crystal; case; theory; remark; result
CsCl-type IrAl(110) with an ordered adlayer of one O atom per primitive surface cell; primitive surface cell; r2SCAN meta-GGA; "not checked against measurements; the layer's order was imposed; the layer has no moiré or disorder to scatter from"; R_inter (fraction of electrons reflected into another band) 0.01
the Σ3 (552)/(112)[1-10] asymmetric tilt grain boundary in CsCl-type NiAl; -; GGA-PBEsol; "not checked against measurements; a lower structure may exist"; σGB (grain boundary energy) 0.752 J m⁻²